First-principles data

Calculations on As5 Ga1 Y4 (Imm2) with r²SCAN yield a volumetric mass density of 4.237 g/cm^3, a nearest-neighbor distance averaged over all atoms of 2.670 Å, a lattice parameter a of 4.370 Å, a b-axis length of 22.66 Å, a unit-cell parameter c of 6.332 Å and an Y-site bond length averaged over the 4 nearest neighbours of 2.788 Å. With r²SCAN, we obtain for Co2 In1 Y2 (Immm) a volumetric mass density of 6.612 g/cm^3, a nearest-neighbor distance averaged over all atoms of 2.616 Å, a lattice parameter a of 4.267 Å, a b-axis length of 5.712 Å, a unit-cell parameter c of 8.459 Å and a Co-site bond length averaged over the 10 nearest neighbours of 2.918 Å. With r²SCAN, we obtain for B1 In4 P5 (I-4m2) a volumetric mass density of 4.596 g/cm^3, a nearest-neighbor distance averaged over all atoms of 2.423 Å, a lattice parameter a of 3.936 Å, a unit-cell parameter c of 29.16 Å and an In-site bond length averaged over the 4 nearest neighbours of 2.517 Å. Calculations on BaCaGeBi (Pmmm) with r²SCAN yield a volumetric mass density of 6.013 g/cm^3, a nearest-neighbor distance averaged over all atoms of 3.450 Å, a lattice parameter a of 4.598 Å, a b-axis length of 5.144 Å, a unit-cell parameter c of 5.359 Å and a Ge-site bond length averaged over the 12 nearest neighbours of 3.565 Å. With r²SCAN, we obtain for ordered ZnIn<sub>0.5</sub>Ga<sub>0.5</sub> (P4/mmm) a volumetric mass density of 7.215 g/cm^3, a nearest-neighbor distance averaged over all atoms of 2.842 Å and a Zn-site bond length averaged over the 12 nearest neighbours of 2.954 Å. Calculations on Se3 Te4 Zn7 (R3m) with r²SCAN yield a volumetric mass density of 5.490 g/cm^3, a nearest-neighbor distance averaged over all atoms of 2.529 Å, a lattice parameter a of 4.194 Å, a unit-cell parameter c of 71.77 Å and a Zn-site bond length averaged over the 4 nearest neighbours of 2.568 Å. With r²SCAN, we obtain for LiAcPb2Se4 (I4/mmm) a volumetric mass density of 6.877 g/cm^3, a nearest-neighbor distance averaged over all atoms of 3.039 Å, a lattice parameter a of 6.166 Å, a unit-cell parameter c of 12.25 Å and a Li-site bond length averaged over the 6 nearest neighbours of 3.053 Å. Measurements on Al1 O4 Ta1 (alumotantite, Pbcn) find a density of 7.47 g/cm³. With HSE, we obtain for Al1 O4 Ta1 (Cmmm) a volumetric mass density of 7.309 g/cm^3, a nearest-neighbor distance averaged over all atoms of 1.941 Å, a lattice parameter a of 6.369 Å, a b-axis length of 6.498 Å, a unit-cell parameter c of 2.985 Å and an Al-site bond length averaged over the 6 nearest neighbours of 1.935 Å. Calculations on ordered Sn<sub>0.25</sub>Ge<sub>0.5</sub>Si<sub>0.25</sub>Te<sub>2</sub> (P-4) with GGA-PBEsol yield a volumetric mass density of 5.459 g/cm^3, a nearest-neighbor distance averaged over all atoms of 2.582 Å, a lattice parameter a of 6.031 Å, a unit-cell parameter c of 10.98 Å and a Te-site bond length averaged over the 2 nearest neighbours of 2.628 Å. Calculations on Ag1 Au1 In2 (Fm-3m) with r²SCAN yield a volumetric mass density of 10.73 g/cm^3, a nearest-neighbor distance averaged over all atoms of 2.995 Å, a lattice parameter a of 6.916 Å and an In-site bond length averaged over the 8 nearest neighbours of 2.995 Å. With r²SCAN, we obtain for Ba1 F1 Te2 Y1 (P4/mmm) a volumetric mass density of 5.214 g/cm^3, a nearest-neighbor distance averaged over all atoms of 2.829 Å, a lattice parameter a of 6.025 Å, a unit-cell parameter c of 4.391 Å and a Te-site bond length averaged over the 2 nearest neighbours of 3.012 Å. With HSE, we obtain for S2 Sr1 (Immm) a volumetric mass density of 3.143 g/cm^3, a nearest-neighbor distance averaged over all atoms of 2.416 Å, a lattice parameter a of 5.236 Å, a b-axis length of 5.329 Å, a unit-cell parameter c of 5.747 Å and a Sr-site bond length averaged over the 8 nearest neighbours of 3.076 Å.